transition-state theory on r²SCAN+rVV10 gives tricarbonyl(trimethylenemethane)ruthenium adsorbed on a full inhibitor layer of phenylphosphonic acid (bound by PhPO3H2 → PC6H6O3* + ½ H2; 1.9 per nm²) on Ru(0001) (clean surface) (1.57 nm² cell) (remark: not checked against measurements; with estimated vibrations) an activation energy for molecular desorption from the Arrhenius equation at 250 °C of 0.56 eV, a log10 of the prefactor of molecular desorption in s⁻¹ at 250 °C of 17.6, a base-10 logarithm of the rate constant for desorption of the intact molecule in s⁻¹ at 150 °C of 10.9, a base-10 logarithm of the rate constant for desorption of the intact molecule in s⁻¹ at 250 °C of 12.2 and a base-10 logarithm of the rate constant for desorption of the intact molecule in s⁻¹ at 350 °C of 13.0. transition-state theory on optB88-vdW//r²SCAN+rVV10 predicts that tetrakis(dimethylamido)hafnium adsorbed on a full inhibitor layer of butanethiol (bound by BuSH + OH* → C4H9S* + H2O; 5.8 per nm²) on hydroxylated (0001) face of hexagonal La2O3 at an areal OH density of 10.0 nm⁻² (1.20 nm² cell) (remark: not checked against measurements; the slab has a lower form; the surface has many forms, and lower ones may exist; with estimated vibrations) has a base-10 logarithm of the rate constant for desorption of the intact molecule in s⁻¹ at 150 °C of 10.2, a base-10 logarithm of the rate constant for desorption of the intact molecule in s⁻¹ at 250 °C of 11.9 and a base-10 logarithm of the rate constant for desorption of the intact molecule in s⁻¹ at 350 °C of 13.1.